Nb3N [Pnma], (100) surface, 8.2 Å film / HISS+SOC (remark: doubtful: it includes the strain energy of another functional's geometry) / specific surface energy: 2.63 J/m²
Nb2Mo2S7Se [No. 6] / HSE06+D3(BJ) / electronic density of states near the Fermi level (within about 0.4 eV): 0.350 states/eV per atom
YScN2 [No. 25], point defect S_N (site 7 of 8), 1 in 16 / r²SCAN / cell length a: 4.786 Å / length of lattice vector b: 4.754 Å / lattice parameter c: 9.497 Å / mean dopant–neighbour distance over the 6 closest atoms: 2.539 Å / change in cell volume per atom: 2.884 %
SiSn(100) surface [No. 5], 8.5 Å film, hydrogen-capped / r²SCAN / IP: 5.11 eV
KRhSe2(10-10) surface [No. 164], 9.9 Å film / TASK / conduction band minimum below the vacuum level: 3.08 eV
Fe3Si(0001) surface [No. 194], 8.1 Å film / GGA-PBEsol / magnetization M: 1.37 μ_B/atom
GeS2 [No. 43] / ωB97X / computed max. energy gap near EF: 8.611 eV / computed gap between the highest occupied and lowest unoccupied levels: 8.611 eV [measured: GeS2 (amorphous): optical gap 3.2 eV (298 K, approximate)]
Zr3Ti2Sb3 [No. 193], vanadium-for-Ti substitution, 1 in 8 / HSE (remark: doubtful: it includes the strain energy of another functional's geometry) / energy of substitution: 0.82 eV
Zn2In2S5 [No. 160], point defect Cd_Zn (site 1 of 2), 1 in 8 / r²SCAN (remark: doubtful: it includes the strain energy of another functional's geometry) / energy of substitution: 0.37 eV
Mg3HgS4 [No. 65], neutral point defect V_Mg (site 2 of 2), 32-atom cell, from the pure elements / r²SCAN / E_form: 4.98 eV
PdNi2Au3Sn6(10-10) surface [No. 164], 7.1 Å film / r²SCAN / WF: 4.29 eV
tetragonal BaMoO4, point defect Zr_Mo, 1 in 4 / HSE / computed max. energy gap near EF: 2.907 eV / computed gap between the highest occupied and lowest unoccupied levels: 2.002 eV / total spin moment per cell: 2 μ_B / highest spin moment of any atom: 0.813 μ_B [measured: undoped BaMoO4 (scheelite, I41/a): optical gap 4.5 eV (powder, ball-milled 5 h at 500 rpm, crystallite size 24 nm, UV-Vis absorption)]
CaTiNbIr2 [No. 119], point defect Hf_Ca, 1 in 5 / OFR2 / electronic density of states near the Fermi level (within about 0.4 eV): 0.656 states/eV per atom
Ca2CdO3 [Immm], (001) surface, 10.0 Å film / HISS / conduction band minimum below the vacuum level: 1.34 eV
MgCu5(10-10) surface [No. 155], 7.8 Å film / r²SCAN / WF: 4.06 eV
CrAlF6 [R-3] / PBEsol+DMFT / long-time d-shell moment in the paramagnet (maximum over sites): 2.945 μ_B / largest instantaneous d-shell moment m_inst: 3.026 μ_B